Simulation summary

H-covered Ru(0001) (θ = 1 ML, fcc sites), P atom (bonded to 3 Cl, and to Ru of the surface) of intact adsorbed PCl3, surface concentration Γ = 0.99 nm⁻² | PBEsol ΔSCF on r2SCAN+rVV10 geometries (remark: its lab check passed, but had no case like this) | BE(P 2p3/2) relative to the Fermi edge with single-line experimental calibration 132.26 eV
clean InP(110) slab, surface P atom (bonded to 3 In, and to W of the adsorbate; 0.3 Å below the adsorbate-free surface's top heavy atom) beside the adsorbed product of the step WF6 → WF5* + F*, surface concentration Γ = 0.68 nm⁻² | HSE06 ΔSCF on r2SCAN+rVV10 geometries (remark: its lab check passed, but had no case like this; the product may have lower forms; less sure, as electrons probably drifted into a level that the hole pulls down) | binding energy E_b of the phosphorus 2p3/2 level with respect to the vacuum level of the surface without adsorbates (calibrated to one measured line) 133.81 eV | P 2p3/2 BE shift from the substrate signal 0.47 eV
Al2O3 on Si(001), added P atom (bonded to 1 O at 1.65 Å and 2 Si at 2.30 to 2.31 Å; 0.5 Å into the Si from the interface) at a Si dangling bond (backed by two Si and one O) with P in place of the Si (charge 0; 0.5 Å into the Si from the interface) in a stack | r2SCAN ΔSCF on HSE06 geometries (remark: atoms' shifts narrowly missed their lab check; one small model of the interface) | P 2p3/2 BE (vs. Si VBM, calibrated to one measured peak) 129.73 eV